| Formula | Space group | Case | Functional | Remark | Result |
|---|---|---|---|---|---|
| beta-Si3N4 | P63/m | Ti-C pair (Ti_Si–C_Si), q = -2 | r2SCAN | the ground state's spin is unsure | Bader charge of Si (one atom 3.7 Å from the defect's centre) 3.09 e; Bader charge of Si (one atom 4.0 Å from the defect's centre) 3.07 e; Bader charge of Si (one atom 4.2 Å from the defect's centre) 3.08 e; Bader charge of Si (one atom 4.5 Å from the defect's centre) 3.07 e |
| 4H-SiC | - | C-Al pair (C_i–Al_Si), 4H polytype, charge -1, on the Si site with 4 C at 1.88 to 1.89 Å and the C site with 4 Si at 1.88 to 1.90 Å, atom: Si with 5 C at 1.85 to 1.93 Å, 1.9 Å from the defect | r2SCAN | - | Bader charge of Si (ground state) 2.79 e; change in the Bader charge of Si (from the perfect crystal) 0.06 e |